Calculated properties

r2SCAN+rVV10 shifted to the HSE06 gap gives NpB2O6 (C2) a static index of refraction (electronic only) of 1.75, a clamped-ion dielectric permittivity ε(∞) of 3.08, a refractive index at 589 nm of 1.78, a long-wavelength Δn of 0.107, an optical anisotropy Δn (589 nm) of 0.104 and an Abbe no. of 44. r2SCAN shifted to the HSE06 gap predicts that Sr2MgNpO6 (P21/c) has a static index of refraction (electronic only) of 1.96, a clamped-ion dielectric permittivity ε(∞) of 3.83, a refractive index at 589 nm of 2.00, a long-wavelength Δn of 0.012, an optical anisotropy Δn (589 nm) of 0.013 and an Abbe no. of 35. r2SCAN shifted to the HSE06 gap gives Cd4Al6MoO16 (No. 217) a static index of refraction (electronic only) of 1.72, a clamped-ion dielectric permittivity ε(∞) of 2.96, a refractive index at 589 nm of 1.75, an Abbe no. of 39, a photon energy at which the direct absorption coefficient reaches 1 μm⁻¹ of 5.38 eV and a theoretical blueshift of the absorption onset from the bandgap of 0.63 eV. r2SCAN+rVV10 shifted to the HSE06 gap gives C17H11ClO2 (No. 4) a static index of refraction (electronic only) of 1.89, a clamped-ion dielectric permittivity ε(∞) of 3.55, a refractive index at 589 nm of 1.98, a long-wavelength Δn of 0.285, an optical anisotropy Δn (589 nm) of 0.398 and an Abbe no. of 10. r2SCAN+U+rVV10 shifted to the HSE06 gap gives Ti3SeCl7 (No. 143) a static index of refraction (electronic only) of 2.12, a clamped-ion dielectric permittivity ε(∞) of 4.51, a refractive index at 589 nm of 2.34, a long-wavelength Δn of 0.161, an optical anisotropy Δn (589 nm) of 0.334 and a photon energy at which the direct absorption coefficient reaches 1 μm⁻¹ of 2.47 eV. r2SCAN+rVV10 shifted to the HSE06 gap predicts that Y2Br2F (No. 12) has a static index of refraction (electronic only) of 2.74, a clamped-ion dielectric permittivity ε(∞) of 7.53, a refractive index at 589 nm of 2.00, a long-wavelength Δn of 0.287, an optical anisotropy Δn (589 nm) of 0.973 and a photon energy at which the direct absorption coefficient reaches 1 μm⁻¹ of 1.20 eV. r2SCAN+rVV10 shifted to the HSE06 gap gives Ba3Sc2O5Br2 (I4/mmm) a static index of refraction (electronic only) of 1.97, a clamped-ion dielectric permittivity ε(∞) of 3.86, a refractive index at 589 nm of 2.00, a long-wavelength Δn of 0.004, an optical anisotropy Δn (589 nm) of 0.005 and an Abbe no. of 38. r2SCAN+rVV10 shifted to the HSE06 gap predicts that C20H12Cd3N2O12 (No. 2) has a static index of refraction (electronic only) of 1.85, a clamped-ion dielectric permittivity ε(∞) of 3.41, a refractive index at 589 nm of 1.90, a long-wavelength Δn of 0.358, an optical anisotropy Δn (589 nm) of 0.408 and an Abbe no. of 20. r2SCAN shifted to the HSE06 gap predicts that Y2Si3O3N4 (No. 113) has a static index of refraction (electronic only) of 1.99, a clamped-ion dielectric permittivity ε(∞) of 3.97, a refractive index at 589 nm of 2.03, a long-wavelength Δn of 0.003, an optical anisotropy Δn (589 nm) of 0.001 and an Abbe no. of 40. r2SCAN+rVV10 shifted to the HSE06 gap gives UBr2Cl (No. 63) a static index of refraction (electronic only) of 2.11, a clamped-ion dielectric permittivity ε(∞) of 4.45, a refractive index at 589 nm of 2.43, a long-wavelength Δn of 0.342, an optical anisotropy Δn (589 nm) of 1.018 and a photon energy at which the direct absorption coefficient reaches 1 μm⁻¹ of 1.86 eV. r2SCAN shifted to the HSE06 gap predicts that Ba3Gd(BO3)3 (No. 148) has a static index of refraction (electronic only) of 1.74, a clamped-ion dielectric permittivity ε(∞) of 3.01, a refractive index at 589 nm of 1.75, a long-wavelength Δn of 0.010, an optical anisotropy Δn (589 nm) of 0.011 and an Abbe no. of 64. r2SCAN shifted to the HSE06 gap predicts that Ga(OH)3 (No. 148) has a static index of refraction (electronic only) of 1.68, a clamped-ion dielectric permittivity ε(∞) of 2.83, a refractive index at 589 nm of 1.70, a long-wavelength Δn of 0.001, an optical anisotropy Δn (589 nm) of 0.001 and an Abbe no. of 69. In the lab, Ga(OH)3 (söhngeite) shows a refractive index of 1.736 (at 589 nm). r2SCAN+U shifted to the HSE06 gap gives Ba2GdUO6 (C2/m) a static index of refraction (electronic only) of 2.00, a clamped-ion dielectric permittivity ε(∞) of 4.00, a refractive index at 589 nm of 2.04, a long-wavelength Δn of 0.021, an optical anisotropy Δn (589 nm) of 0.023 and an Abbe no. of 36. r2SCAN shifted to the HSE06 gap gives RaPbTeO6 (No. 149) a static index of refraction (electronic only) of 1.89, a clamped-ion dielectric permittivity ε(∞) of 3.56, a refractive index at 589 nm of 1.94, a long-wavelength Δn of 0.068, an optical anisotropy Δn (589 nm) of 0.078 and an Abbe no. of 24. r2SCAN shifted to the HSE06 gap + spin-orbit coupling gives W2MoSe4S2 (No. 156) a static index of refraction (electronic only) of 3.42, a clamped-ion dielectric permittivity ε(∞) of 11.7, a refractive index at 589 nm of 4.20, a long-wavelength Δn of 0.750, an optical anisotropy Δn (589 nm) of 1.460 and a photon energy at which the direct absorption coefficient reaches 1 μm⁻¹ of 1.67 eV. r2SCAN+rVV10 shifted to the HSE06 gap predicts that C6H9NO4 (No. 19) has a static index of refraction (electronic only) of 1.62, a clamped-ion dielectric permittivity ε(∞) of 2.62, a refractive index at 589 nm of 1.63, a long-wavelength Δn of 0.056, an optical anisotropy Δn (589 nm) of 0.060 and an Abbe no. of 62. r2SCAN+rVV10 shifted to the HSE06 gap gives Ag3VSeS3 (No. 160) a static index of refraction (electronic only) of 2.48, a clamped-ion dielectric permittivity ε(∞) of 6.16, a refractive index at 589 nm of 3.06, a long-wavelength Δn of 0.009, an optical anisotropy Δn (589 nm) of 0.048 and a photon energy at which the direct absorption coefficient reaches 1 μm⁻¹ of 2.10 eV. r2SCAN+rVV10 shifted to the HSE06 gap gives C12H12N2OS (No. 4) a static index of refraction (electronic only) of 1.82, a clamped-ion dielectric permittivity ε(∞) of 3.30, a refractive index at 589 nm of 1.87, a long-wavelength Δn of 0.171, an optical anisotropy Δn (589 nm) of 0.198 and an Abbe no. of 20. r2SCAN+rVV10 shifted to the HSE06 gap predicts that GaSe2 (No. 2) has a static index of refraction (electronic only) of 2.64, a clamped-ion dielectric permittivity ε(∞) of 6.98, a refractive index at 589 nm of 2.85, a long-wavelength Δn of 0.371, an optical anisotropy Δn (589 nm) of 0.571 and a photon energy at which the direct absorption coefficient reaches 1 μm⁻¹ of 1.53 eV. r2SCAN shifted to the HSE06 gap gives RbLiZrS3 (No. 11) a static index of refraction (electronic only) of 2.28, a clamped-ion dielectric permittivity ε(∞) of 5.19, a refractive index at 589 nm of 2.47, a long-wavelength Δn of 0.218, an optical anisotropy Δn (589 nm) of 0.338 and a photon energy at which the direct absorption coefficient reaches 1 μm⁻¹ of 2.62 eV. r2SCAN+rVV10 shifted to the HSE06 gap gives ordered Cs0.4Rb0.6H (No. 12) a static index of refraction (electronic only) of 1.65, a clamped-ion dielectric permittivity ε(∞) of 2.74, a refractive index at 589 nm of 1.71, a long-wavelength Δn of 0.011, an optical anisotropy Δn (589 nm) of 0.013 and an Abbe no. of 16. r2SCAN shifted to the HSE06 gap predicts that Rb4NaPu3O12 (No. 229) has a static index of refraction (electronic only) of 2.10, a clamped-ion dielectric permittivity ε(∞) of 4.42, a refractive index at 589 nm of 2.24, a photon energy at which the direct absorption coefficient reaches 1 μm⁻¹ of 2.62 eV, a theoretical blueshift of the absorption onset from the bandgap of 0.32 eV and a photon energy at which the direct absorption coefficient reaches 10 μm⁻¹ of 2.96 eV. r2SCAN shifted to the HSE06 gap gives Ce2O2Te (cerium oxytelluride) (No. 139) a static index of refraction (electronic only) of 2.34, a clamped-ion dielectric permittivity ε(∞) of 5.47, a refractive index at 589 nm of 2.46, a long-wavelength Δn of 0.080, an optical anisotropy Δn (589 nm) of 0.073 and a photon energy at which the direct absorption coefficient reaches 1 μm⁻¹ of 2.73 eV. r2SCAN+U shifted to the HSE06 gap predicts that TlBi2CrO6 (No. 146) has a static index of refraction (electronic only) of 2.44, a clamped-ion dielectric permittivity ε(∞) of 5.96, a refractive index at 589 nm of 2.59, a long-wavelength Δn of 0.074, an optical anisotropy Δn (589 nm) of 0.089 and a photon energy at which the direct absorption coefficient reaches 1 μm⁻¹ of 2.66 eV.